Calculated properties

monoclinic HfO2 in P21/c, C on O's site next to Sn on Hf's site by DFT-HSE06 -> E_bind (positive if bound) for EF = Ev + Eg/2 1.22 eV, E_bind (positive if bound) for neutral pair from neutral constituents 0.89 eV
mercury zinc telluride (Hg2ZnTe3) in Cc, #9, (010) slab, Te termination above HgZnTe, from the bulk band edges by r2SCAN+rVV10 -> valence band maximum below the vacuum level 5.09 eV
(Lu0.9In0.1)2Si2O7 in C2/m, #12, randomly substituted solid solution by DFT-r2SCAN -> heat of formation -3.39 eV/atom
neodymium ruthenium germanide (NdRu2Ge2) in I4/mmm, #139, (101) slab, half a layer of Nd termination above Ru by DFT-r2SCAN -> specific surface energy 2.04 J/m^2